DFT results

vacancy-ordered double perovskite Rb2WCl6 (Fm-3m), (111) surface, 11.4 Å film / PBEsol / average DOS within approximately ±0.2 eV of the Fermi level: 1.224 states/eV per atom
(010) α-elemental gallium surface, 15.5 Å thick layer / LDA (remark: doubtful) / average DOS within approximately ±0.2 eV of the Fermi level: 0.509 states/eV per atom
wurtzite SiGe (P63mc) / HSE06@PBE / calculated direct gap E_g,dir: 0.937 eV
C15 TiCo2 (Fd-3m), Pd substituting for Co, 1 in 16 / PBE / average DOS within approximately ±0.4 eV of the Fermi level: 1.395 states/eV per atom
PtSTe (P-3m1), Sb substituting for Te, 1 in 8 / PBE+D3(BJ) / substitution energy E_sub: 0.03 eV
rock-salt nickelous oxide / HSE06 (remark: not the ground state) / net magnetization: 1.00 μB per atom
orthorhombic Rb₃Cs₃Cl₃IBr₂ (Cmm2), Te substituting for Br (Te_Br), 1 out of 6 / HSE06 / calculated width of the largest electronic gap close to E_F: 2.949 eV / calculated energy of the lowest unoccupied state relative to the highest occupied state: 0.941 eV / total magnetic moment per cell: 1 Bohr magnetons / largest atomic spin magnetic moment: 0.662 Bohr magnetons
Li4NH (I41/a), (001) surface, 12.3 Å film / rSCAN (remark: doubtful: it includes the strain energy of another functional's geometry) / surface energy σ: 0.88 J/m2